compound  symmetry  case  functional  remark  result
gas-phase protolysis ScCp3 + N2H4 → Sc(NH2NH)Cp2 + CpH  -  -  ωB97X-D3(BJ)  -  relative entropy ΔS of the singlet TS in step 2 of 2 at 298 K and 1 bar (separated reactants as zero) -157.7 J/(mol K); ZPE correction to the TS enthalpy relative to the isolated reactants (singlet surface, step 2 of 2) -11.4 kJ mol⁻¹
amorphous In-Zn oxide (In:Zn = 1:2)  -  Zn atom (bonded to 4 O; 3.51 Å from the defect) at an O vacancy holding one H (charge -1; as H on metal; the missing O was bonded to 3 In and 2 Zn; nearest metals In at 1.8 Å, Zn at 2.1 Å, In at 2.3 Å, In at 2.8 Å and Zn at 2.9 Å)  r2SCAN  not checked against measurements; a learned potential made the glass; it may ionize in a larger cell; metals trap two of the electrons, and in HSE06 such forms are almost never as stable as charge +1; without the cell's charged background, about 0.2 eV higher per unit of positive charge; with the core hole its sign may differ  ΔE_B(Zn 1s, initial state) with respect to the pristine-film Zn average -0.05 eV; defect-induced initial-state shift in the Zn 1s binding energy of the same atom 0.14 eV
c-elemental silicon  -  In–Ni complex (In_Si–Ni_i), N↑ − N↓ equivalent to 1 μB at q = 0 and 0 μB at q = -1, higher-lying local minimum at q = -1  r2SCAN + one-dimensional multiphonon theory with HSE06 coupling  from an extrapolated curve; other routes probably dominate; such values missed their lab check badly, and real capture can be far faster  σ_p(T = 300 K) for direct multiphonon capture of a hole at a defect of charge -1 2.9e-23 cm²
bare, unpassivated (110) In0.5Ga0.5As  -  C atom (bonded to 3 H and N; one of 4 alike) of intact adsorbed SiMe2(NMe2)2, surface concentration Γ = 0.69 nm⁻²  HSE06 ΔSCF on r2SCAN+rVV10 geometries  not checked against measurements; the alloy is an ordered stand-in  C 1s XPS chemical shift vs. C bonded to 3 H and one N in gas-phase BDMADMS -0.21 eV
m-hafnium(IV) oxide  -  Sc–Cu complex (Sc_Hf–Cu_i), charge -1, spin 1/2, about C1 symmetry, nucleus: Cu with 3 O at 1.94 to 2.27 Å, 1 Sc at 2.58 Å and 3 Hf at 2.58 to 2.75 Å, part of the defect and with the most spin  HSE06  transition-metal guests' couplings missed their lab check; this charge is never the stable one  A_iso(⁶³Cu) 1939 MHz; axial hyperfine parameter b of copper-63 (A∥ = a_iso + 2b) 45.4 MHz
zinc-blende GaAs  F-43m  Sn on As's site, charge +1, 2 unpaired electrons  r2SCAN  rough, as its electronic state depends on the k-points; sensitive to a small gap between the defect's levels  k_stretch(Sn–Ga) for the nearest Ga 7.9 eV/Å²; bond-stretching force constant between tin and each of its 2nd to 4th closest gallium atoms 4.4 eV/Å²
a single Pt adatom at a B step (with a triangular microfacet) of Zr(0001)  -  -  r2SCAN+rVV10  this method missed its lab check on metal adatoms; the slab's magnetism may be an artefact  adsorption energy at the base of the step, with respect to an isolated atom (negative means binding) -8.019 eV
monoclinic (P21/c) ZrO2 with La on 3.12% of the cation sites, Sc on 3.12% of the cation sites and compensating vacancies on 1.56% of the O sites  -  stress-free, one quasi-random Zr30LaScO63 cell  PBEsol  not checked against measurements  computed energy gap (counting any defect levels) 3.41 eV
the reaction Co(EtCp)2(g) + 5 (CH3)3CNH2(g) → Co(s) + 5 CH3C(CH2)NH2(g) + 19/2 C2H4(g)  -  -  ωB97M(2) with measured sublimation enthalpies  the same calculation in ωB97M-V missed its lab check  ΔH(298 K) of reaction 12.22 eV
clean Pt(111) single-crystal surface  -  ordered monolayer of the carboxylic acid C12H24O3 (R-COOH → RCOO* + ½ H2, R = 11-hydroxyundecyl), surface density 4.28 molecules per nm², 2 in each cell  rev-vdW-DF2  this kind of calculation missed its lab check; such changes were mostly too negative  coating-induced work function change -2.45 eV
HfZrO4  Pc  Ta on Hf's site next to Y on Hf's site, polar orthorhombic phase, Hf and Zr in alternate (001) planes, charge +1, spin 1/2, about C1 symmetry, nucleus: O with 2 Hf at 2.06 to 2.11 Å and 1 Zr at 2.18 Å, 2.71 Å from the atom with the most spin  r2SCAN on HSE06 geometries  a lower, rearranged state exists  C_Q(¹⁷O) 0.74 MHz; N↑ − N↓ in the atom's Voronoi cell 0.062 electrons
CHCCCHO* dissociation to CHCCCH* + O* at the (100) surface of iridium  -  -  optB88-vdW//rev-vdW-DF2  the same calculation in rev-vdW-DF2 missed its lab check  energy barrier for the surface reaction from the adsorbed initial state 1.07 eV
initially bare α-Al2O3(0001), after replacing 2.9 O per nm² by S  -  1.37 nm^2 surface supercell  r2SCAN+rVV10  a rebuilt layer, which a real surface needn't reach  ΔV_vac relative to the unmodified surface, referenced to the bulk-like potential in the slab interior 2.35 eV
a-InGaZnO4 (cooling rate 3 K/ps)  -  Ga atom (bonded to 4 O at 1.81 to 1.93 Å), quenched structure 6, no defects  r2SCAN  such values missed their lab check; a learned potential made the glass  nuclear quadrupole coupling constant C_Q of ⁷¹Ga -22.6 MHz; electric field gradient asymmetry parameter 0.76
Os (osmium)  P63/mmc  aluminum on an osmium site at an I2-type (0001) stacking fault  r2SCAN  -  Bader charge of Al at the site nearest the fault plane 2.17 e; nearest-neighbour distance of Al at the site closest to the fault plane 2.737 Å; QTAIM charge of Al at a site remote from the fault 2.25 e; nearest-neighbor distance of Al far from the fault 2.696 Å; V_rel (far from the fault) 0.3 Å³
TaB2 (tantalum diboride)  P6/mmm  interstitial C diffusion  r2SCAN  not checked against measurements; the real crystal is probably full of vacancies, unlike this ideal one  activation energy for migration in the (001) plane neglecting zero-point energy 0.63 eV; zero-point-corrected activation energy for migration in the (001) plane 0.59 eV